Simulation summary

Calculations on aluminum-site gallium (Ga_{Al}) in rhombohedral Mg3Zn8Al (space group R3m, No. 160) (1 of 4 replaced) with GGA-PBEsol (remark: doubtful) yield a density of states within about 0.4 eV of the Fermi level of 0.271 states/eV per atom.

With HSE06+D3(BJ), we obtain for a neutral H interstitial in NbWS4 (space group P1) (36-atom cell) a density of states within about 0.4 eV of the Fermi level of 0.271 states/eV per atom.

With AM05, we obtain for a neutral vacant tin site (Va_{Sn}) in orthorhombic Ca5Au2Sn (space group Fmmm, No. 69) (32 atoms per supercell) a density of states within about 0.4 eV of the Fermi level of 0.696 states/eV per atom.

With HSE, we obtain for a neutral vacant gold site (Va_{Au}) (site 3 of 3) in tetragonal La2Au4GaSi3 (space group P-4m2, No. 115) (30 atoms per supercell) a density of states within about 0.4 eV of the Fermi level of 0.322 states/eV per atom.

Calculations on Rh substituting for Ni in LaNiO3 (space group R-3c) (25% Rh) with WC yield a density of states within about 0.4 eV of the Fermi level of 0.516 states/eV per atom, a spin polarisation near the Fermi level of -15.86 %, a net spin moment of the cell of 4.018 μB and a largest spin moment on one atom of 1.079 μB.

With r2SCAN+rVV10, we obtain for platinum-site tin (Sn_{Pt}) (site 1 of 2) in orthorhombic Pt2Al (space group Pnma, No. 62) (1 of 16 replaced) a density of states within about 0.4 eV of the Fermi level of 0.284 states/eV per atom.

With HSE, we obtain for tetragonal HfPd6In (space group P4/mmm, No. 123) a density of states within about 0.4 eV of the Fermi level of 0.207 states/eV per atom.

With r²SCAN, we obtain for hexagonal Y3Rh3In2 (space group P6_3/mcm, No. 193) a density of states within about 0.4 eV of the Fermi level of 0.609 states/eV per atom.

With GFN1-xTB (tight binding), we obtain for selenium-site arsenic (As_{Se}) (site 3 of 4) in trigonal NbWS2Se2 (space group P3m1, No. 156) (1 of 16 replaced) a density of states within about 0.4 eV of the Fermi level of 0.615 states/eV per atom.

Calculations on trigonal Pt5Se6Te4 (space group P-3m1, No. 164) with DFT-LDA yield a density of states within about 0.4 eV of the Fermi level of 0.362 states/eV per atom.

Calculations on a neutral cobalt-on-platinum antisite defect (Co_{Pt}) in tetragonal CoPtNi2Al4 (space group I4/mmm, No. 139) (32 atoms per supercell) with GGA-PBEsol yield a density of states within about 0.4 eV of the Fermi level of 0.521 states/eV per atom, a spin polarisation near the Fermi level of -8.20 %, a net spin moment of the cell of 3.389 μB and a largest spin moment on one atom of 0.664 μB.

With rMS-RPBEl, we obtain for triclinic Ta8Ag3Au (space group P1, No. 1) a density of states within about 0.4 eV of the Fermi level of 0.796 states/eV per atom.